{"formula": "diamond cubic Si", "sg": "Fd-3m", "case": "N on Si's site, charge -1, N relaxed off the site, no free-carrier scattering, 1e20 defects/cm³", "xc": "HSE06 (partly with r²SCAN force constants) + T-matrix and Boltzmann transport", "remark": "the same calculation in r2SCAN missed its lab check on dopants that give free carriers; from a small supercell, whose images affect the defect strongly", "mean phonon-defect scattering rate from the force-constant change alone (1 THz) [ns⁻¹]": 0.41, "mean phonon-defect scattering rate from the force-constant change alone (1.5 THz) [ns⁻¹]": 2.9, "mean phonon-defect scattering rate from the force-constant change alone (2 THz) [ns⁻¹]": 16, "mean phonon-defect scattering rate from the force-constant change alone (3 THz) [ns⁻¹]": 230, "mean phonon-defect scattering rate from the force-constant change alone (4 THz) [ns⁻¹]": 88, "mean phonon-defect scattering rate from the force-constant change alone (6 THz) [ns⁻¹]": 130}
{"formula": "a-MoO3 with 4.1 OH/nm² (Mo native oxide model)", "case": "reaction O-[C6H11]* + MoO2Cl2 → O-MoO2Cl* + [C6H11]Cl at a full inhibitor layer of 3-hexyne (bound by hexyne + H* → C6H11*; 2.7 per nm²), less one molecule per cell,, 1.46 nm² surface unit cell", "xc": "rev-vdW-DF2//r²SCAN+rVV10", "remark": "not checked against measurements; one patch of a glass that a learned potential made", "reaction energy (from the separated reactants to the adsorbed products) [eV]": -0.16, "reaction energy (from the separated reactants to the separated products) [eV]": 0.26}
{"formula": "reaction Ir(MeCp)* + O* → Ir* + cyclo[C(CH3)(O)CHCHCHCH]* on Ir(111)", "xc": "r²SCAN+rVV10//rev-vdW-DF2", "remark": "this method puts whole depositions too far uphill", "reaction energy (each species adsorbed separately) [eV]": 1.16}
{"formula": "adsorbed NH on Si–Ti-terminated C54-TiSi2(131) (lattice constants ordered a < b < c)", "xc": "r²SCAN+rVV10//rev-vdW-DF2", "remark": "the same calculation in rev-vdW-DF2 missed its lab check", "formation energy (against NH3(g) and H2(g)) [eV]": -1.32}
{"formula": "SiHF2(ads) on Rh(211)", "xc": "rev-vdW-DF2", "remark": "this method missed its lab check; some starts fell apart, so it may be short-lived", "formation energy (against HF(g), SiH4(g) and H2(g)) [eV]": -3.61}
{"formula": "amorphous HfO2 with 6.7 OH/nm²", "case": "reaction O-H* + InMe3 → O-InMe2* + CH4 (InMe3 = trimethylindium), 1.19 nm² surface unit cell", "xc": "HSE06-D3(BJ)//r²SCAN+rVV10", "remark": "not checked against measurements; one patch of a glass that a learned potential made", "reaction energy (from the separated reactants to the adsorbed products) [eV]": -2.04, "reaction energy (from the separated reactants to the separated products) [eV]": -1.91, "desorption energy of the gaseous product [eV]": 0.13}
{"formula": "amorphous multicomponent oxide with In, Ga and Zn cations in a mole ratio of 4:2:3", "case": "O atom (bonded to 2 In and 2 Ga; 3.08 Å from the defect) at an O vacancy holding one H (charge -1; as H on metal; the missing O was bonded to 1 In, 1 Ga and 1 Zn; nearest metals Zn at 1.8 Å, In at 1.8 Å, In at 2.8 Å, In at 2.9 Å and Ga at 3.1 Å)", "xc": "LAK on r²SCAN geometries", "remark": "such values missed their lab check; a learned potential made the glass; metals trap two of the electrons, and in HSE06 such forms are almost never as stable as charge +1; the sign means little, as η is near 1", "quadrupole coupling C_Q of ¹⁷O [MHz]": 1.74}
{"formula": "amorphous SiO2 with one added Ga atom", "case": "charge state +3, EF at midgap, averaged over the lowest-energy site of each cell", "xc": "DFT-r2SCAN", "remark": "not checked against measurements; a learned potential made the glass", "solution energy (against bulk Ga) [eV]": 6.54, "solution energy (against a free Ga atom) [eV]": 3.70}
{"formula": "amorphous SiO2 with 4.1 OH/nm²", "case": "tricarbonyl(1,3-cyclohexadiene)ruthenium adsorbed on a full inhibitor layer of (dimethylamino)trimethylsilane (bound by SiMe3(NMe2) + H* → SiC3H9* + C2H7N; 2.8 per nm²), 1.45 nm² surface unit cell", "xc": "transition-state theory on optB88-vdW//r²SCAN+rVV10", "remark": "not checked against measurements; one patch of a glass that a learned potential made; the slab has a lower form; with estimated vibrations", "log10 of the rate constant of molecular desorption in s⁻¹ (150 °C)": 10.4, "log10 of the rate constant of molecular desorption in s⁻¹ (250 °C)": 11.9, "log10 of the rate constant of molecular desorption in s⁻¹ (350 °C)": 12.9}
{"formula": "HCl adsorbed on Cu(111)", "xc": "detailed balance with unit sticking on r²SCAN+rVV10//rev-vdW-DF2", "remark": "the same calculation in rev-vdW-DF2 missed its lab check on binding energies", "log10 of the desorption rate constant in s⁻¹ (200 °C)": 11.0, "log10 of the desorption rate constant in s⁻¹ (300 °C)": 11.4, "log10 of the desorption rate constant in s⁻¹ (400 °C)": 11.6}
{"formula": "cassiterite (stannic oxide)", "case": "gallium on the tin site (Ga_Sn), defects of charge -1 at 1×10²⁰ cm⁻³, no scattering by free electrons or holes, mean over crystal directions", "xc": "r²SCAN + T-matrix and Boltzmann transport", "remark": "this method missed its lab check on dopants that give free carriers; the defect's scattering is probably a little low", "lattice thermal conductivity at 300 K (free paths limited by boundaries to 20 nm) [W/(m K)]": 11.5, "lattice thermal conductivity at 300 K (free paths limited by boundaries to 100 nm) [W/(m K)]": 22.0, "lattice thermal conductivity at 300 K (free paths limited by boundaries to 1000 nm) [W/(m K)]": 34.6}
{"formula": "Cl_i in an amorphous-SiO2 stack bounded by Mo(110) electrodes, with 1.8 more O atoms per nm²", "case": "separation of 1.9 Å from the electrode's top atomic plane facing interface 1, areal concentration 8.9×10¹³ cm⁻²", "xc": "DFT-HSE06", "remark": "one site in one model; not checked against measurements", "formation energy at the electrode's Fermi level (against Cl2 molecules) [eV]": -2.74}
{"formula": "H⁻ + GeO⁺ ion-pair channel of gas-phase Ge(O)H under electron impact", "xc": "CCSD(T)//ωB97X-D3(BJ)", "remark": "not checked against measurements", "thermochemical threshold energy at 0 K [eV]": 10.91}
{"formula": "dissociation of adsorbed cyclo[C(C(CH3)2)CHCHC(CH2)CHCH] into cyclo[C(C(CH2)(CH3))CHCHC(CH2)CHCH]* and H* on Ru(0001)", "xc": "harmonic transition-state theory on optB88-vdW//rev-vdW-DF2", "remark": "the same calculation in rev-vdW-DF2 missed its lab check on barriers", "log10 of the forward rate constant in s⁻¹ (200 °C)": 8.1, "log10 of the forward rate constant in s⁻¹ (300 °C)": 9.0, "log10 of the forward rate constant in s⁻¹ (400 °C)": 9.7, "log10 of the backward rate constant in s⁻¹ (300 °C, per site at unit coverages)": 5.0, "log10 of the reaction probability per collision from the gas (300 °C)": 0.0}
{"formula": "second transition state in the aqueous cleavage of the Si-Si bond of Si(OH)3-SiH3 (a cluster model of silicon) by F⁻", "case": "6 further explicit waters, etchant at 1 mol/L, associative path; at this point: Si-Si breaks", "xc": "B3LYP-D4/C-PCM", "Si-Si distance (bond to the leaving group) [Å]": 3.200, "magnitude of the imaginary frequency [cm-1]": 132}
{"formula": "reaction of adsorbed Al(CH3) with adsorbed H to form adsorbed Al and adsorbed CH4 on W(110)", "xc": "rev-vdW-DF2", "remark": "this method puts whole depositions too far uphill", "reaction energy (each species adsorbed separately) [eV]": 0.79}
{"formula": "reaction Rh(acac)* → Rh(CH3C(O)CC(CH3)O)* + H* on Al/Rh-terminated RhAl(110)", "case": "acac: acetylacetonate", "xc": "harmonic transition-state theory on r²SCAN+rVV10//rev-vdW-DF2", "remark": "the same calculation in rev-vdW-DF2 missed its lab check on barriers", "log10 of the forward rate constant in s⁻¹ (200 °C)": 6.5, "log10 of the forward rate constant in s⁻¹ (300 °C)": 7.6, "log10 of the forward rate constant in s⁻¹ (400 °C)": 8.4, "log10 of the backward rate constant in s⁻¹ (300 °C, per site at unit coverages)": 7.1}
{"formula": "the gas-phase reaction InMe2(O2CH) → InHMe2 + CO2", "xc": "transition-state theory on PBE0-D3(BJ)", "remark": "not checked against measurements", "log10 of the high-pressure rate constant in s⁻¹ (200 °C)": -2.2, "log10 of the high-pressure rate constant in s⁻¹ (300 °C)": 0.6, "log10 of the high-pressure rate constant in s⁻¹ (400 °C)": 2.5}
{"formula": "Co_W + H adatom pair in a suspended 2H-WS2 monolayer", "xc": "r²SCAN+rVV10 + SOC", "remark": "such values missed their lab check", "transition level above valence band (-1/-2) [eV]": 2.16, "transition level below conduction band (-1/-2) [eV]": -0.44, "transition level relative to the vacuum level (-1/-2) [eV]": -3.57}
{"formula": "GaAs (gallium(III) arsenide)", "sg": "F-43m, #216", "case": "(111) ISF, 2% in-plane biaxial tension (strain), periodic images 45 Å apart", "xc": "HSE06 on r²SCAN geometries", "remark": "not checked against measurements", "calculated band gap without the fault [eV]": 0.952}
{"formula": "dissociative ionization of gas-phase InCl3 by electron impact to give InCl2⁺ + Cl + 2e⁻", "xc": "PBE0-D3(BJ)//ωB97X-D3(BJ)", "remark": "not checked against measurements", "thermochemical threshold energy at 0 K [eV]": 11.73}
{"formula": "interstitial H near the SiO2/4H-SiC interfaces on both polar faces", "case": "4.1 Å into the amorphous SiO2 from interface 2, the C face, (000-1), of 4H-SiC against SiO2, bonded to 1 O at charge +1, bonded to 1 Si at charge -1", "xc": "DFT-HSE06", "remark": "one site in one model", "net spin moment (charge state +1) [μB]": 0.00, "length of the H atom's shortest bond, to O (charge state +1) [Å]": 0.969, "intrinsic atomic orbital (IAO) charge of the H atom (charge state +1) [e]": 0.41}
{"formula": "Ge (Fd-3m) doped with 0.463 at.% substitutional Si (2.0×10²⁰ cm⁻³)", "case": "neutral dopants in a periodic supercell, undoped r2SCAN lattice parameters, without SOC, CBM taken at L", "xc": "LAK on r²SCAN geometries", "remark": "not checked against measurements", "dopant scattering potential for electrons (rms matrix element times cell volume, between states 1.11 Å⁻¹ apart and 0.03 eV from the band edge) [eV Å³]": 18}
{"formula": "gas-phase dissociation WF5(OiPr)⁺ → WF4(OiPr) + F⁺", "xc": "ωB97M-V//ωB97X-D3(BJ)", "remark": "not checked against measurements; the ion is at best metastable", "dissociation energy at 0 K [eV]": 11.71}